First-principles data

| Crystal | Symmetry | System | Functional | Remark | Result |
|---|---|---|---|---|---|
| Mo2MnVPt4 | Cmmm | - | PBEsol | - | magnetization M 0.27 μB/atom |
| Ni4PdPt3 | I4/mmm | - | PBEsol | - | magnetization M 0.52 μB/atom |
| Pd3PtAg2S6 | P-3m1 | at 4 GPa | HSE06 | - | V/N 17.8 Å^3/atom |
| CsKScBiTe4 | P2/m | - | r²SCAN+D3(BJ) | - | static dielectric constant 19.8 |
| AlGaPBi | Cc | - | PBEsol | - | V/N 25.3 Å^3/atom |
| Ca2LaYZn2 | Pm | - | vdW-DF3-opt2 | doubtful: it includes the strain energy of another functional's geometry | energy relative to the composition-weighted average of CaLaZn and CaYZn in their I4mm forms 12.15 meV/atom |
| FrLuS2 | P63/mmc | on the lattice of FrLuSe2 | r²SCAN+SOC | - | computed direct band gap 2.444 eV |
| Cu2MgGeS2Te2 | Fmm2 | constrained to the Cu2CdGeS2Te2 lattice | SevenNet-l3i5 (machine-learned potential) | without LO-TO splitting | highest phonon wavenumber at q = 0 (without LO–TO splitting) 289 cm⁻¹ |
| Cu2In4BiSbTe4 | C222 | - | r²SCAN0 | - | V/N 32.0 Å^3/atom |
| W3MoS4O4 | Pm | -1% uniaxial strain along [100] | HISS | - | computed direct band gap 1.958 eV |
| Ra4SbP3H4 | R3m | - | PBEsol | - | V/N 27.4 Å^3/atom |
| LuO | P6_3/mmc | - | PBEsol | - | phonon-limited basal-plane resistivity at 300 K 40.13 μΩ·cm; phonon resistivity ρ_ph parallel to c at T = 300 K 13.16 μΩ·cm; dimensionless electron–phonon coupling λ_el-ph 0.498; conduction-electron mean free path at 300 K 5.598 nm |